## amorphous phase of InGaZnO4 (3 K/ps quench), O atom (neighbours Ga at 2.00 Å (which has 5 O), Zn at 2.10 Å (4 O), In at 2.14 Å (5 O), In at 2.43 Å (6 O); 1.91 Å from the defect) at an O vacancy (charge +2; the missing O was bonded to 2 In and 2 Ga; nearest metals Ga at 2.0 Å, Ga at 2.3 Å, In at 2.5 Å, In at 2.5 Å and Ga at 3.0 Å)
LAK ΔSCF on r2SCAN geometries results
remark: not checked against measurements; a learned potential made the glass; without the cell's charged background, about 0.2 eV higher per unit of positive charge
O 1s XPS binding energy shift vs. the mean over O atoms in the defect-free film: 0.33 eV

## alpha-quartz SiO2 in P3221, vacancy of O next to a vacancy of Si, charge 0, atom: O with 1 O at 1.49 Å and 1 Si at 1.70 Å, 1.3 Å from the defect
HSE06 ΔSCF on r2SCAN geometries results
remark: such values missed their lab check; the pair came apart as it relaxed
O 1s BE shift vs. pristine crystal: 1.19 eV

## amorphous indium gallium zinc oxide with an atomic ratio of In:Ga:Zn = 3:1:2, O atom (neighbours Zn at 1.98 Å (which has 5 O), In at 2.06 Å (5 O), In at 2.18 Å (5 O); 3.78 Å from the defect) at an O vacancy holding one H (charge -1; as H on metal; the missing O was bonded to 3 In; nearest metals In at 1.5 Å, In at 2.2 Å, Ga at 2.5 Å, In at 2.7 Å and In at 3.5 Å)
LAK ΔSCF on r2SCAN geometries results
remark: not checked against measurements; a learned potential made the glass; it may ionize in a larger cell; metals trap two of the electrons, and in HSE06 such forms are almost never as stable as charge +1; includes a lasting rearrangement of the glass; without the cell's charged background, about 0.2 eV higher per unit of positive charge
O 1s XPS binding energy shift vs. the mean over O atoms in the defect-free film: -0.92 eV

## a-Al2O3 on monolayer MoS2, O atom (bonded to 3 Al at 1.76 to 1.84 Å; 1.9 Å into the amorphous Al2O3 from the interface) in a stack
HSE06 ΔSCF on HSE06+D3(BJ) geometries results
remark: atoms' shifts narrowly missed their lab check; one small model of the interface
oxygen 1s binding energy minus its average over the interior of the amorphous Al2O3 layer: 0.19 eV